First-principles data

Formula, Symmetry, System, Functional, Result, measured
CsCl-type LaZn, Pm-3m, -, r²SCAN+rVV10, density 6.53 g/cm³; energy above competing phases -5 meV/atom; cohesive energy 3.27 eV/atom; states at Fermi level 0.96 per eV per atom, -
xenotime-type scandium orthoarsenate, -, -, r²SCAN, volume 11.5 Å³ per atom, -
SrZnSbF, P4/nmm, -, r²SCAN+rVV10, energy of formation -2.00 eV per atom, -
orthorhombic lanthanum iron oxide, -, "double counting: following, bands: pbesol, kelvin: 600, wavelength: 633", "PBEsol+DMFT at 600 K with no U on the anions, paramagnetic, at long wavelengths", long-wave refractive index by DMFT 2.22, -
MgIn2GeN4, Pmn2_1, "temperature: 300, mass of: N, mass: 70.0", "Boltzmann equation in r²SCAN+rVV10, with N's mass set to 70", "share of the lattice thermal conductivity that is tunnelling between modes at 300 K by the Boltzmann equation in r2SCAN, with one element's mass changed 0.43 %; share of the heat-carrying phonons' scattering that is by four-phonon collisions at 300 K by the Boltzmann equation in r2SCAN, with one element's mass changed 4.1 %; free path beyond which half of the heat is carried at 300 K by the Boltzmann equation in r2SCAN, with one element's mass changed 194.0 nm; lattice thermal conductivity along a at 300 K by the Boltzmann equation in r2SCAN, with one element's mass changed 30.72 W/(m K); lattice thermal conductivity along b at 300 K by the Boltzmann equation in r2SCAN, with one element's mass changed 27.10 W/(m K); lattice thermal conductivity along c at 300 K by the Boltzmann equation in r2SCAN, with one element's mass changed 31.00 W/(m K)", -
cobalt(II) pyrovanadate (Co2V2O7), P2_1/c, -, HSE06, computed band gap 3.26 eV, -
InTi4N3, P6_3/mmc, -, linear response in r²SCAN, electron-phonon coupling λ 0.20, -
HgGa4As4Se, R3m, temperature: 300, Boltzmann equation in the hybrid HSE06, "mean lattice thermal conductivity at 300 K by the Boltzmann equation in HSE06 5.74 W/(m K); lattice thermal conductivity in its worst direction at 300 K by the Boltzmann equation in HSE06 2.31 W/(m K); ratio of the best direction's lattice thermal conductivity to the worst's at 300 K by the Boltzmann equation in HSE06 3.23; mean width of the phonons, as a share of their frequency, at 300 K by the Boltzmann equation in HSE06 1.54 %; share of the lattice thermal conductivity that is tunnelling between modes at 300 K by the Boltzmann equation in HSE06 1.94 %", -
SrPd2Ag3, P6/mmm, -, r²SCAN, density 8.56 g/cm³; energy above competing phases 8 meV/atom; cohesive energy 3.44 eV/atom; states at Fermi level 0.29 per eV per atom, -
MnFe14Ga, Cmmm, (110) surface, r²SCAN, surface energy 2.39 J/m², -
Ba2Sr2CaTi5O15, Pm, -, HSE06, energy of formation -3.24 eV per atom, -
In4BiSb3, P-43m, -, r²SCAN+rVV10, energy of formation -0.16 eV per atom, -
Nb5W4, I4/mmm, -, r²SCAN, bulk modulus 229 GPa, -
scheelite-type barium tungsten oxide, -, -, Boltzmann equation in r²SCAN, "share of the lattice thermal conductivity that is tunnelling between modes in r2SCAN at 300 K 8.60 %; ratio of the best direction's lattice thermal conductivity to the worst's at 300 K by the Boltzmann equation in r2SCAN 1.19; lattice thermal conductivity in its worst direction at 300 K by the Boltzmann equation in r2SCAN 2.22 W/(m K); mean width of the phonons, as a share of their frequency, in r2SCAN at 300 K 2.5 %; mean lattice thermal conductivity at 300 K by the Boltzmann equation in r2SCAN 2.49 W/(m K)", thermal conductivity 3 W/(m K) (tetragonal)
teepleite (Na2[B(OH)4]Cl), -, -, the Bethe-Salpeter equation for an X-ray absorption spectrum (on r²SCAN's bands), cross-section at the first peak of the O K edge by the Bethe-Salpeter equation 1.51 Mb, -
Zr4Ir, I4/m, (231) surface, r²SCAN, surface energy 1.76 J/m², -